Compound  Space group  System  measured  Method  Remark  Result
ordered ZnS0.5Se0.5  Pm, No. 6  nitrogen at the selenium position (NSe) (site 2 of 4), 1 of 8 replaced  -  r²SCAN+rVV10  -  substitution energy E_sub 3.1 eV
RuNi4Al5  P4/mmm, No. 123  -  -  DFT-r2SCAN  -  a 2.930 Å; unit cell dimension c 14.10 Å; mass density 6.461 g/cc; average nearest-neighbor distance 2.500 Å; shortest nearest-neighbor distance 2.485 Å
indium(I) tetraiodoindate(III)  Pnna, No. 52  -  -  DFT-r2SCAN  -  calculated energy band gap 2.1 eV
Pd3Ag8(100)  C2/m, No. 12  8.6 Å thin film  -  DFT-PBEsol  -  work function Φ 4.5 eV
Sr5Ge2Sb  Fmmm, No. 69  -  -  HSEsol  -  N(E) within ~0.4 eV of EF 0.253 states/eV per atom
AgCu5  P4/mmm, No. 123  -  -  DFT-PBEsol  without LO-TO splitting  highest optical phonon frequency at Γ 250 1/cm
Cu3SbSe4  I-42m  Bi substituting for Cu (site 2 of 2), 1 in 24  -  DFT-PBEsol  -  substitution energy E_sub 1.0 eV
BiSb2GaTe6  Cm, No. 8  freestanding sheet, 3 ML  -  r²SCAN+D3(BJ)  -  E_vac − E_CBM 4.4 eV
Y3NiIn5  P31m, No. 157  neutral indium monovacancy (VIn) (12-fold site), 27-atom supercell, referenced to the pure elements  -  vdW-DF3-opt2  doubtful: it includes the strain energy of another functional's geometry  energy of formation 1.7 eV
Zr2Nb2C3  R-3m, No. 166  neutral antisite niobium on the zirconium sublattice (NbZr), 28-site supercell  -  DFT-r2SCAN  -  N(E) within ~0.4 eV of EF 0.494 states/eV per atom
Nb4Pt(100)  C2/m, No. 12  13.2 Å thin film  -  DFT-r2SCAN  -  N(E) within ~0.2 eV of EF 1.016 states/eV per atom
epsilon-Fe5Al8  -  -  -  DFT-HSE06  doubtful  E_form -0.1 eV per atom
GaAl2P3  P31m, No. 157  -  -  DFT-HSE06  -  calculated energy band gap 2.4 eV
moly disilicide(001)  Pnma, No. 62  16.7 Å thin film  MoSi2 (I4/mmm): work function = 4.5 eV  r²SCAN+SOC  -  work function Φ 3.7 eV
Cd9SnSe8  R3m, No. 160  far configuration  -  CHGNet 0.3.0 (machine-learned potential)  -  defect pairing energy (negative when pairing is favourable) 0.014 eV
SrPtIn(10-10)  P-62m, No. 189  6.6 Å thin film  -  DFT-PBEsol  -  surface energy 0.8 J m-2
Ta4VGe3  I4/mcm  (101) surface, 11.1 Å film  -  DFT-r2SCAN  -  average nearest-neighbor distance 2.595 Å; vertical distance between the film's topmost and bottommost nuclei 9.786 Å; shortest nearest-neighbor distance 2.460 Å
Ti2Rh  I4/mmm, No. 139  strontium at the rhodium position (SrRh), 1 of 9 replaced  -  r²SCAN+SOC  -  N(E) within ~0.4 eV of EF 0.784 states/eV per atom
Ti3IrPdIn3  P-6, No. 174  manganese at the titanium position (MnTi), 1 of 9 replaced  -  DFT-r2SCAN  -  substitution energy E_sub 0.7 eV
ordered Cu3In0.5Ga0.5  P-6m2, No. 187  -  -  GAM  -  N(E) within ~0.4 eV of EF 0.288 states/eV per atom
L12-ordered CrPt3  -  gallium at the platinum position (GaPt), 1 of 24 replaced  -  PBEsol+DMFT  -  largest lasting magnetic moment of any d shell in the paramagnetic regime 3.597 μB; maximum instantaneous local moment of a d shell 3.824 μB
BeCu2Br4(100)  I-42m, No. 121  14.0 Å thin film  -  DFT-PBEsol  -  calculated energy band gap 2.2 eV
K2HgSnSe4  I-42m, No. 121  gold at the mercury position (AuHg), 1 of 4 replaced  -  PET-OMat-S (machine-learned potential)  -  substitution energy E_sub 1.0 eV
TiPtS4  P-3m1, No. 164  -  -  GFN1-xTB (tight binding)  doubtful: it relaxed to a cell whose proportions differ from the given one's by over 8%  N(E) within ~0.4 eV of EF 1.022 states/eV per atom
AsSeCl  P21/m  sheet, 2 layers  -  rev-vdW-DF2  -  cleavage energy 0.3 J m-2
ordered Ga0.4Al0.6  R-3m, No. 166  -  -  DFT-HSE06  doubtful: it includes the strain energy of another functional's geometry  E_form 0.0 eV per atom
Be2Zn2Te3S  Cm, No. 8  -  -  BEEF-vdW  -  mean atomic volume 24 Å3/atom
β′-molybdic anhydride  -  copper at the molybdenum position (CuMo) (site 2 of 2), 1 of 8 replaced  -  DFT-PBEsol  -  net μ_spin per cell 3 μB; largest local magnetic moment (spin contribution) 1.036 μB
NbWPd2Si2  P2_1/m, No. 11  -  -  SevenNet-0 (machine-learned potential)  -  E_form -0.5 eV per atom
Mo2CuAl9  P312, No. 149  -  -  r²SCAN+SOC  -  N(E) within ~0.4 eV of EF 0.456 states/eV per atom
Sn3CuO4  Amm2, No. 38  freestanding sheet, 2 ML  -  r²SCAN+rVV10  -  N(E) within ~0.2 eV of EF 0.167 states/eV per atom
SrPd2Si2  I4/mmm  (100) surface, 4.3 Å film  -  HSEsol  -  work function Φ 3.5 eV